crystal, space group, theory, surface energy [J/m²]
Y2Ti2O7 (011) surface, "P21/c, no. 14", DFT-r2SCAN, 1.12